Computed values

Formula & Space group & Case & Functional & E$_{form}$ [eV per atom] \\
\hline
ordered Hf$_{0.5}$Zr$_{0.5}$TiGe & P2$_{1}$/m & periodic 2/2 multilayer & DFT-r2SCAN & -0.78 \\
PtPdNiAl & Pmmm & - & DFT-PBEsol & -0.62 \\
Ru2CuAl2 & I4mm & - & PET-OMat-S (machine-learned potential) & -0.35 \\
AgGa$_{3}$AsPSe$_{2}$ & Pm & periodic 2/2 multilayer & PET-MAD-S 1.6 (machine-learned potential) & -0.49 \\
Mg$_{2}$LiY & P4/mmm & periodic 1/1 multilayer & WC & -0.05 \\
Co2HfSiGe & I4mm & 3 + 3 superlattice & DFT-PBEsol & -0.66 \\
Ta2RhCu5 & Amm2 & - & DFT-r2SCAN & 0.02 \\
ZrVTe4 & P-3m1 & 1 + 1 superlattice & rev-vdW-DF2 & -0.58 \\